r²SCAN+rVV10 predicts that the reaction Hf(NMe2)4 → HfC8H24N4(H)* (in which the surface's O-H bond parts, with what it took from the surface in brackets; Hf(NMe2)4 = tetrakis(dimethylamido)hafnium) at a full inhibitor layer of butanoic acid (bound by nPrCOOH + OH* → C4H7O2* + H2O; 5.0 per nm²) on amorphous HfO$_{2}$ with 6.7 OH per 100 Å² of surface (1.19 nm² cell) (remark: not checked against measurements; a product has no bond to the surface, and might desorb; a surface atom is drawn up, over an unknown barrier; one patch of a glass that a learned potential made) has a ΔE, separated reactants → adsorbed products of 2.33 eV. rev-vdW-DF2//r²SCAN+rVV10 predicts that the reaction N-H* + Ru(dmbd)(CO)3 → N-Ru(CO)3(dmbd·H)* (Ru(dmbd)(CO)3 = tricarbonyl(2,3-dimethylbutadiene)ruthenium) on NH-functionalized TiN(111) with all sites of the next N plane taken by NH (0.93 nm² cell) (remark: not checked against measurements; the path was followed in a higher electronic state) has an energy of the adsorbed products relative to the separated reactants, with surface annealing of 0.81 eV. HSE06-D3(BJ)//r²SCAN+rVV10 predicts that the reaction O-[C10H23Si]* + MoO2Cl2 → O-MoOCl2(O[C10H23Si])* at a full inhibitor layer of (dimethylamino)dimethyl(octyl)silane (bound by SiMe2(nOct)(NMe2) + H* → SiC10H23* + C2H7N; 2.8 per nm²) on amorphous SiO$_{2}$ with 4.1 OH per 100 Å² of surface (1.45 nm² cell) (remark: not checked against measurements; one patch of a glass that a learned potential made; the slab has a lower form) has a ΔE, separated reactants → adsorbed products of -0.20 eV. rev-vdW-DF2//r²SCAN+rVV10 predicts that the reaction Ru(tmm)(CO)3 → Ru(tmm)(CO)2* + CO* (Ru(tmm)(CO)3 = tricarbonyl(trimethylenemethane)ruthenium) at a full inhibitor layer of acetone (bound by acetone → C3H5O* + ½ H2; 4.4 per nm²) on bare Ru(0001) (1.57 nm² cell) (remark: not checked against measurements; the inhibitors move aside, over an unknown barrier) has a ΔE, separated reactants → adsorbed products of -1.89 eV.